First-principles data

r2SCAN gives a Zn-for-Cd substitution (site 1 of 5) in Cd$_{5}$SSe$_{4}$ [#8] (1 out of 15) a cell length a of 14.19 Å, a b of 4.283 Å, a c of 10.48 Å, an average distance from the dopant site to its 4 nearest neighbors of 2.447 Å and a volume change per atom of -1.648 %.
HSE06 predicts that the (10-10) surface of TiCoAl [P63/mmc] (10.8 Å film) (remark: doubtful: it includes the strain energy of another functional's geometry) has a γ$_{surf}$ of 2.5 J/m^2.
HSE06 predicts that MgNi$_{2}$O$_{5}$ [#20] has a computed energy separation between the highest filled and lowest empty states of 0.000 eV and a maximum local spin moment of 1.248 μ_B.
HSE06 predicts that Ta$_{5}$W$_{3}$ [#123] has a mean density of states in a window of roughly ±0.4 eV centred on E$_{F}$ of 0.760 states/eV per atom.
PET-OMat-S+D3(BJ) (machine-learned potential) gives a freestanding sheet of calcium hydride iodide [#129] (3L) a cleavage energy E$_{cl}$ of 0.3 J/m^2.
HSE06 gives a neutral missing Cu atom (next to 5 Al, 2 Cu and 3 Pt) in Pt$_{2}$Cu$_{3}$Al$_{4}$ [#10] (36-atom supercell, referenced to the pure elements) (remark: doubtful: it includes the strain energy of another functional's geometry) an E$_{form}$ of 0.4 eV.
MEAM (force field) gives CoPt4 [R-3m] (remark: without LO-TO splitting) a top zone-centre optical mode of 206 1/cm.
HISS gives a (100)-oriented film of CaPd$_{2}$Sn (thickness ≈ 8 Å, indices referred to the ordered cell) a computed band gap E$_{g}$ of 0.0 eV.
PBEsol predicts that S substituting for O (next to 2 Al and 1 Ru) in RuAlO4 [P21/c] (1 in 24) has a mean density of states in a window of roughly ±0.4 eV centred on E$_{F}$ of 0.568 states/eV per atom, a spin polarization around the Fermi energy of -10.47 %, a M$_{tot}$ per cell of 2.475 μ_B and a maximum local spin moment of 0.508 μ_B.
LAK predicts that ZrMo$_{2}$ Laves phase has a mean density of states in a window of roughly ±0.4 eV centred on E$_{F}$ of 0.569 states/eV per atom.
HSE06 predicts that a S-for-Se substitution (site 1 of 4) in Sc$_{2}$GeSe$_{4}$ [#160] (1 out of 16) (remark: doubtful: it includes the strain energy of another functional's geometry) has a substitutional energy of 0.2 eV.
PBEsol gives a Ca-for-Pt substitution in WPt$_{2}$ [#71] (x_Ca = 25%) a mean density of states in a window of roughly ±0.4 eV centred on E$_{F}$ of 0.734 states/eV per atom.
r2SCAN gives an As-for-Bi substitution in anti-K2NiF4-type Ca$_{4}$Bi$_{2}$O (1 out of 10) a cell length a of 4.708 Å, a c of 16.51 Å, an average distance from the dopant site to its 9 nearest neighbors of 3.198 Å and a volume change per atom of -1.150 %.
r2SCAN predicts that the (110) surface plane of MgCd$_{4}$O$_{5}$ [#139] (film 6.9 angstroms in thickness) has a valence band maximum below the vacuum level of 4.8 eV.
r2SCAN+SOC predicts that Zr3CP [Cmcm] (remark: doubtful: it includes the strain energy of another functional's geometry) has an enthalpy of formation of -1.2 eV atom⁻¹.
LDA gives the (10$\bar{1}$1) surface plane of Co$_{2}$AgSn$_{4}$ [#166] (film 7.1 angstroms in thickness) a vacuum work function of 4.4 eV.